1. C12H16CdN2S8 (space group C2/m): rVV10 (remark: without LO-TO splitting) maximum zone-center phonon frequency (no LO-TO splitting) 3123 cm^-1
2. BiCu3InNi (space group P3m1): WC electronic DOS in a window of about ±0.2 eV centered on the Fermi energy 0.431 states/eV per atom
3. OSnZn3 (space group Pm-3m): HSE06 enthalpy of formation -0.14 eV per atom
4. Au4Ge (space group P4/nbm): optB88-vdW electronic DOS in a window of about ±0.2 eV centered on the Fermi energy 0.212 states/eV per atom